First-principles data

K2Te (space group Fm-3m), Te vacancy by r2SCAN+rVV10 with HSE06 band edges (remark: further charges may be stable) -> zero phonon line (electron capture at charge +2) 2.10 eV, relaxation energy (electron capture at charge +2) 0.60 eV, mean phonon energy (electron capture at charge +2) 11 meV, lower bound on the Huang Rhys factor (electron capture at charge +2) 57.0, classical barrier to nonradiative capture (electron capture at charge +2) 0.94 eV, emission peak if radiative (electron capture at charge +2) 1.50 eV
MgCd2ZnO4 (space group Imma), Mg vacancy, in the growth that favours it most by r2SCAN with HSE06 band edges -> formation energy with Fermi level in mid gap 2.83 eV
Y2Co2Cu (space group Immm), (011) surface, ending in Co over Y by r2SCAN -> work function 3.14 eV
K2CdO2 (space group Pbcn, #60), O-site vacancy (VO) by r2SCAN with HSE06 band edges (remark: further charges may be stable) -> unpaired electrons (charge +2) 0.00, unpaired electrons (charge +1) 1, unpaired electrons (charge 0) 0.00
4H-SiC, Be–Ti complex (BeSi–TiSi) by HSE06 -> binding energy (positive if they attract) (Be_Si(0) + Ti_Si(0) → Be_Si–Ti_Si(0)) 0.22 eV, binding energy (positive if they attract) (Be_Si(-1) + Ti_Si(0) → Be_Si–Ti_Si(-1)) 0.14 eV, binding energy (positive if they attract) (Be_Si(-2) + Ti_Si(0) → Be_Si–Ti_Si(-2)) 0.22 eV
LaAl3O6(110) (space group C2/c, #15), top layer O, then LaAlO2 by r2SCAN -> filled surface states above valence top 1.12 eV, tensile surface stress averaged over directions 0.6 N/m
Li3BO3 (space group P21/c), Zn on Li's site, site 4e at 0.22 0.02 0.89 by HSE06 -> transition level above valence band (+1/-1) 5.35 eV, transition level below conduction band (+1/-1) 1.92 eV, transition level above valence band (-1/-3) 6.75 eV, transition level below conduction band (-1/-3) 0.52 eV
Ba2Nb2O7 (space group Cmc21), K on Ba's site, site 4a at 0 0.05 0, in the growth that favours it most by r2SCAN with HSE06 band edges -> formation energy with Fermi level in mid gap 0.27 eV
SrGeTeO6(0001) (space group P312, #149), top layer a half layer of Sr, then 3 O, from the bulk band edges by HSE06 -> ionization potential 5.59 eV
BiCu3S3 (space group P212121), interstitial S by DD-RSH-CAM (remark: further charges may be stable) -> transition level above valence band (0/-2) 1.67 eV, transition level below conduction band (0/-2) 0.37 eV
TaAgAu(101) (space group P4/nmm, #129), top layer TaAg, then 2 Au by r2SCAN -> work function 4.26 eV
HfZrO4 (space group Pc), La on Zr's site, an ordered alloy by HSE06 (remark: the host may rearrange around La_Zr(+1); the host may rearrange around La_Zr(+2)) -> transition level above valence band (+2/+1) 0.46 eV, transition level below conduction band (+2/+1) 5.12 eV
HfO2 (space group Pca21), interstitial O by r2SCAN -> transition level above valence band (0/-2) 1.52 eV
Y2O2Te (space group I4/mmm), Mg on Y's site, in the growth that favours it most by r2SCAN with HSE06 band edges (remark: further charges may be stable) -> formation energy with Fermi level in mid gap 0.57 eV
YIn(BO3)2(10-14) (space group R-3, #148), top layer O, then O and YInB2O2, from the bulk band edges by HSE06 -> electron affinity 2.11 eV
La2MgZn4Ga3(100) (space group P-4m2, #115), top layer LaMgZn2Ga, then LaZn2Ga2 by r2SCAN -> work function 3.80 eV